Computed values

formula  space group  case  functional  remark  result
Co2Pd  -  slab model of the (110) surface, film thickness ~7 Å, {100}-oriented with respect to the parent cubic axes, Cu in place of the outermost Pd  PBEsol  -  total magnetic moment per atom 1.2 Bohr magnetons per atom
PbSnSSe(11-20) surface  R3m, rhombohedral  film thickness 6.4 Å  PBE  -  mean nearest-neighbor separation 2.652 angstrom; film thickness (nucleus to nucleus) 4.190 angstrom; smallest interatomic separation 2.538 angstrom
ZrGa3  -  (100) film, about 10 Å thick  r2SCAN  -  electronic DOS in a window of about ±0.2 eV centered on the Fermi energy 0.544 states/eV per atom
WReS4  Cm, monoclinic  2D sheet, 2-layer-thick film  r2SCAN+rVV10  -  work function 4.4 eV
Mg2Cu(010) surface  Fddd, orthorhombic  film thickness 6.7 Å  PBEsol  doubtful  electronic DOS in a window of about ±0.2 eV centered on the Fermi energy 0.522 states/eV per atom
Bi4Sb2S9  -  2D sheet  PET-OMAD-S (machine-learned potential)  -  ΔEf -0.3 eV atom⁻¹
ZnSiO3  C2/m, monoclinic  neutral missing Zn atom (V_Zn), 30-atom simulation cell, with respect to the elemental phases  AM05  doubtful: it includes the strain energy of another functional's geometry  E_f 5.2 eV
MgZnSe2  P3m1  (11-20) surface, 6.1 Å film  LDA  doubtful: it includes the strain energy of another functional's geometry  surface formation energy 0.6 J m⁻²
LaPt2GeSi  Pmm2  (010) surface, 15.1 Å film  PET-OMat-S (machine-learned potential)  -  surface formation energy 0.9 J m⁻²
YAlInN3(11-20) surface  P3m1, trigonal  film thickness 4.8 Å  PET-OMAD-S (machine-learned potential)  -  surface formation energy 2.0 J m⁻²
CdTiCl6  C2, monoclinic  2D sheet, 2-layer-thick film  PBE+D3(BJ)  -  mean nearest-neighbor separation 2.392 angstrom; distance between the outermost atomic planes 8.682 angstrom; average interlayer spacing 5.853 angstrom
SnMoS4  Cm, monoclinic  2D sheet, 2-layer-thick film  PBE+D3(BJ)  -  electronic DOS in a window of about ±0.2 eV centered on the Fermi energy 0.341 states/eV per atom